DFT results

Q: What does r2SCAN give for Ga4Rh5Sr2 (space group Fmmm)?
A: The plasma frequency is 2.93 eV, the rms Fermi velocity is 3.57 ×10⁵ m/s, the resistivity times mean free path is 22.8 ×10⁻¹⁶ Ω m², the lowest plasma frequency is 2.10 eV, the highest plasma frequency is 3.80 eV and the resistivity times mean free path along best axis is 15.0 ×10⁻¹⁶ Ω m².

Task: estimate the r2SCAN result for Ga3V8 (space group C2/m).
Answer: electrons per atom (filled shells, V 3d) 3.9, band centre from the Fermi level (filled shells, V 3d) -1.42 eV, electrons per atom (filled shells, Ga 4s) 1.2, band centre from the Fermi level (filled shells, Ga 4s) -7.08 eV, electrons per atom (filled shells, Ga 4p) 2.6 and band centre from the Fermi level (filled shells, Ga 4p) -2.88 eV

Q: What does r2SCAN give for O6PuRa2Y (space group Fm-3m)?
A: The net moment is 0.0 μB per atom.

Q: What does r2SCAN+U+rVV10 give for Cl6MgNi2 (space group C2/m)?
A: The mean electron mass is 6.80 electron masses.

Q: What does r2SCAN give for LaMg11Pt (space group C2/m)?
A: The volume is 23 Å³ per atom.

Q: What does r2SCAN give for Nb4W5 (space group I4/mmm)?
A: The interband ε2 (3 eV) is 21 and the interband ε2 (5 eV) is 24.

Task: estimate the r2SCAN+rVV10 result for CsP2S7Sb (space group C2).
Answer: mean electron mass 1.70 electron masses

Q: What does r2SCAN+rVV10 give for As4Cd2GeSn (space group I-42m)?
A: The computed band gap is 0.0 eV.

Q: What does r2SCAN give for GeHf2Ni9 (space group P4/mmm)?
A: The nearest neighbours (Ni–Ge) is 2.48 Å, the nearest neighbours (Ni–Ni) is 2.48 Å and the nearest neighbours (Hf–Ni) is 2.59 Å.

Q: What does r2SCAN give for HgMgSe4Zn2 (space group I-42m)?
A: The r2SCAN gap without the coupling is 1.49 eV.

Q: What does r2SCAN give for Na3Mn2US6 (space group C2/m)?
A: The hole mass (at 3° from [101]) is 2.9 m_e, the hole mass (along b) is 3.0 m_e and the hole mass (at 7° from [10−1]) is 10 m_e.

Q: What does r2SCAN give for IrMg4RhSn2 (space group P-6m2)?
A: The electrons per atom (filled shells, Rh 4d) is 8.8, the band centre from the Fermi level (filled shells, Rh 4d) is -2.31 eV, the electrons per atom (filled shells, Ir 5d) is 8.5, the band centre from the Fermi level (filled shells, Ir 5d) is -2.52 eV, the electrons per atom (filled shells, Sn 5s) is 1.6 and the band centre from the Fermi level (filled shells, Sn 5s) is -7.89 eV.